Simulation summary

Σ9(114) W GB interstitially co-doped with Si (position 1) and C (position 3) / r²SCAN / GB segregation energy E_seg per defect: -1.67 eV / grain boundary energy (GBE): 0.1 J/m^2 / excess volume V_ex: 0.864 Å / GB resistance-area product (RA): 1.728 fΩ m²
second variant of the Σ11(332) rhodium grain boundary with carbon in interstice 1, hydrogen in interstice 2, the host atom at the large-volume site replaced by sulfur and the one at the small-volume site by carbon / r2SCAN (our DFT code, on a learned potential's structure, mesh ang: 32) / GB segregation energy E_seg per defect: -0.3 eV / grain boundary energy (GBE): 0.89 J/m^2
a Σ3(111) grain boundary in W with S for its tight atom, in a 2-fold cell / r2SCAN (our DFT code, on a learned potential's structure, mesh ang: 24) / GB segregation energy E_seg per defect: -2.44 eV
a (10-13) grain boundary in Ru with C in hole 1 and O in hole 2 and C in hole 3 / r2SCAN (VASP, on a learned potential's structure, coarse mesh) / GB segregation energy E_seg per defect: -0.74 eV / grain boundary energy (GBE): -0.7 J/m^2
a (10-11) grain boundary in Ru with C in hole 1, in a 2-fold cell / r2SCAN (VASP, on a learned potential's structure, cutoff ev: 450, mesh ang: 32, semicore: True) / GB segregation energy E_seg per defect: -0.59 eV
a Σ3(111) grain boundary in W, second form, with its tight atom taken out / r2SCAN (our DFT code, on a learned potential's structure, coarse mesh) / GB segregation energy E_seg per defect: -4.28 eV
Σ9(221) boundary in rhodium with sulfur segregated to interstitial site 1 / r2SCAN (our DFT code, on a learned potential's structure, mesh ang: 32) / GB segregation energy E_seg per defect: -1.13 eV / grain boundary energy (GBE): 0.35 J/m^2
Ru (10-11) grain boundary with substitutional O at the tight site / r2SCAN (VASP, on a learned potential's structure, coarse mesh) / GB segregation energy E_seg per defect: -1.37 eV / grain boundary energy (GBE): -1.08 J/m^2
Σ9(114) boundary in tungsten with oxygen occupying interstice 1 in a simulation cell 2 times the base size / PET-MAD (a learned potential) / GB segregation energy E_seg per defect: -2.67 eV / grain boundary energy (GBE): 1.41 J/m^2 / excess volume V_ex: 0.373 Å
Cu Σ19(331) GB with S substituting for Cu at the open site in the 2× supercell / r2SCAN (VASP, on a learned potential's structure, cutoff ev: 450, mesh ang: 32) / GB segregation energy E_seg per defect: -0.74 eV / grain boundary energy (GBE): 0.51 J/m^2
C-doped Cu Σ7(123) grain boundary (interstitial site 2) / r²SCAN / GB segregation energy E_seg per defect: -0.81 eV / grain boundary energy (GBE): 0.42 J/m^2 / excess volume V_ex: 0.395 Å / GB resistance-area product (RA): 0.541 fΩ m²
Σ3 (111) twin boundary in molybdenum with sulfur replacing the host atom at the spacious site / r2SCAN (VASP, on a learned potential's structure, cutoff ev: 450, mesh ang: 32, semicore: True) / GB segregation energy E_seg per defect: -2.56 eV / grain boundary energy (GBE): -0.3 J/m^2
a Σ3(112) grain boundary in W with H in hole 3 and Si for its tight atom / r2SCAN (VASP, on a learned potential's structure, cutoff ev: 450, mesh ang: 32, semicore: True) / GB segregation energy E_seg per defect: -0.0500 eV
Σ3(111) twin boundary in copper with oxygen replacing the host atom at the small-volume site in a 7-fold supercell / HSE06 (our DFT code, on a learned potential's structure, mesh ang: 32) / GB segregation energy E_seg per defect: 0.26 eV / grain boundary energy (GBE): 0.13 J/m^2
second variant of the Σ13(320) molybdenum grain boundary with one carbon atom occupying interstitial position 1 and another occupying interstitial position 2 / r²SCAN / GB segregation energy E_seg per defect: -2.39 eV / grain boundary energy (GBE): 0.0600 J/m^2 / excess volume V_ex: 0.443 Å
Ir Σ13(134) GB with interstitial C (site 3), substitutional O (expanded site) and substitutional N (compressed site) / r2SCAN (our DFT code, on a learned potential's structure, mesh ang: 24) / GB segregation energy E_seg per defect: -0.62 eV / grain boundary energy (GBE): 1.10 J/m^2